Compound	Space group	Case	Functional	Remark	Result
TiCo₆Si₅	Cmmm	P = 6 GPa	PET-OMat-S (machine-learned potential)	-	cell volume per atom 10.8 Å³/atom
Hf2ZrTi3Sn3	Amm2	-	hybrid DFT (HSE06)	-	D(E) averaged from about 0.2 eV below to about 0.2 eV above E_F 0.445 states/eV per atom
Mn3Cu2Ag3	Immm	-	DFT (PBEsol)	-	D(E) averaged from about 0.2 eV below to about 0.2 eV above E_F 0.705 states/eV per atom; spin polarization near E_F -60.31 %; highest spin moment of any atom 3.746 μ_B
Mg₃Zn₃Se₅Te	P3m1	-	PET-OMat-S (machine-learned potential)	-	ΔH_f -0.93 eV atom⁻¹
AuAg8	I4/mmm	+0.5% biaxial strain in the (001) plane	PET-MAD-S 1.6 (machine-learned potential)	-	cell volume per atom 17.5 Å³/atom
CaInF6	Fm-3m	+3% biaxial strain in the (001) plane	DFT (r2SCAN)	-	cell volume per atom 21.2 Å³/atom
tungsten	Im3̄m	uniaxial strain ε = -1% along [110]	TM	-	D(E) averaged from about 0.2 eV below to about 0.2 eV above E_F 0.421 states/eV per atom; average electron speed at the Fermi level 8.032 10⁵ m/s; E(ε) − E(0) 2.451 meV/atom; tension-positive uniaxial stress -4.730 GPa
BaTiS₄	C2/c	-	DFT (PBEsol)	doubtful	electron band mass 2.35 mₑ
Pb₃Cd₂S₅	I4/mmm	-	PBEsol+SOC	doubtful: it includes the strain energy of another functional's geometry	ΔH_f -0.46 eV atom⁻¹
CrRu2ZnN	P4/mmm	-	DFT (PBEsol)	-	lowest zone-centre optic mode frequency (negative when imaginary) -102.7 cm-1
LiNbO3-type ZnGeO3	R3c	-2.4% biaxial strain in the (11-20) plane, other dimensions held	DFT (LDA)	-	E(ε) − E(0) 17.29 meV/atom; half-trace of the in-plane stress tensor (compression negative) -12.92 GPa
Co3PtCu	R3m	-	DFT (r2SCAN)	-	a-axis lattice constant 2.596 angstrom; cell length c 31.32 angstrom; calculated density 11.86 g cm⁻³; nearest-neighbor distance averaged over all atoms 2.500 angstrom; shortest bond length from Cu to its first coordination sphere 2.540 angstrom; distance from Cu to its farthest first-shell neighbor 2.596 angstrom
W₈Zn	I4/mmm	-	vdW-DF3-opt1	doubtful: it includes the strain energy of another functional's geometry	ΔH_f 0.14 eV atom⁻¹
Ba₂BiBr	R3̄m	-	HSEsol	-	cell volume per atom 41.7 Å³/atom
Rh₅Fe	P4/mmm	-	PET-OMat-S (machine-learned potential)	not the ground state	cell volume per atom 13.6 Å³/atom
C22F14	P21/c	-3% biaxial strain in the (010) plane, other dimensions held	HSE06+D3	-	nearest-neighbor distance averaged over all atoms 1.344 angstrom; shortest bond length from F to its first coordination sphere 1.323 angstrom; distance from F to its farthest first-shell neighbor 1.337 angstrom